Simulation summary

Q: What does HSE06 give for near-interface O interstitial in the o-HfO₂(100)/a-SiO₂ stack (0.1 Å into the orthorhombic HfO2 from interface 1, bonded to 4 Hf at charge +1, bonded to 3 Hf at charge -2) (remark: one site in one model; the defect moves or rebonds away from this site; this method missed its lab check)?
A: The transition level above valence band of orthorhombic HfO2 (+1/0) is 1.65 eV, the transition level below conduction band of orthorhombic HfO2 (+1/0) is 4.38 eV, the transition level above valence band of amorphous SiO2 (+1/0) is 2.22 eV and the transition level below conduction band of amorphous SiO2 (+1/0) is 5.25 eV.